Calculated properties

Task: estimate the HSE result for Br on O's site in cubic Sc2O3 in Ia-3 (remark: this method missed its lab check on levels).
Answer: free-to-bound emission linewidth at 300 K (hole capture in charge state 0) 0.67 eV